DFT results

| Formula | Case | Method | Remark | Result |
|---|---|---|---|---|
| α-quartz SiO₂(0001) with a geminal silanol surface concentration of 9.7 × 10¹⁴ cm⁻² | C atom (in C12H33HfN4; bonded to 3 H and C; C-C 1.53 Å; one of 3 alike) of reacted Hf(NEtMe)4 (turned into C12H33HfN4 (with H from the slab, on O)), θ = 0.70 nm⁻² | PBEsol ΔSCF on r2SCAN+rVV10 geometries | not checked against measurements; other products may be lower | core-level C 1s binding-energy shift (relative to C bonded to 3 H and C in gaseous Hf(NEtMe)4) -0.09 eV |
| uncovered (111) face of iridium | C atom (bonded to H, 2 C and Ir; one of 5 alike) of intact adsorbed (1,5-cyclooctadiene)(ethylcyclopentadienyl)iridium, θ = 0.63 nm⁻² | PBEsol ΔSCF on r2SCAN+rVV10 geometries | not checked against measurements; partly dissociated, with a bond stretched by over 18% | core-level C 1s binding-energy shift (relative to C bonded to H, 2 C and Ir in gaseous Ir(EtCp)(cod), a mean over 5 such atoms, after adding the adsorbate-free surface's work function) -0.43 eV |
| hydroxylated m-HfO₂(-111) with 2.3 terminal OH, 2.3 bridging OH and 2.3 H₂O per nm² | C atom (bonded to H and 2 C) of intact adsorbed acetylacetone (enol), θ = 0.76 nm⁻² | HSE06 ΔSCF on r2SCAN+rVV10 geometries | not checked against measurements; at best metastable, as a reacted form is lower | core-level C 1s binding-energy shift (relative to C bonded to H and 2 C in gaseous Hacac) 0.29 eV |